DFT results

HSE06 gives the neutral H interstitial in GeScZn$_2$ [#123] (32-atom simulation cell) a density of states N(E) averaged over approximately E$_F$ ± 0.4 eV of 0.243 states/eV per atom.
mBEEF predicts that a nanosheet of Nb$_2$RhS$_6$ has an E$_{vac}$ − E$_F$ of 6.31 eV.
PET-OMat-S (machine-learned potential) gives Ag substituting for Pt in SrMg2PtSi [I4mm] (1 in 5) a substitution energy E$_{sub}$ of 1.57 eV.
HSE12 predicts that a neutral P-site vacancy in BBaIr$_2$P [#107] (25-atom simulation cell) has a density of states N(E) averaged over approximately E$_F$ ± 0.4 eV of 0.274 states/eV per atom.